Computed values

* Sc₃VNi₁₂ [P4/mmm]: DFT (r2SCAN) ⟨V_Bader⟩(Sc) 9.2 Å3, ⟨V_Bader⟩(V) 9.2 Å3, ⟨V_Bader⟩(Ni) 12.9 Å3
* TiNbPt₁₄ [P4/mmm]: DFT (r2SCAN) ⟨V_Bader⟩(Ti) 8.6 Å3, ⟨V_Bader⟩(Nb) 11.1 Å3, ⟨V_Bader⟩(Pt) 16.1 Å3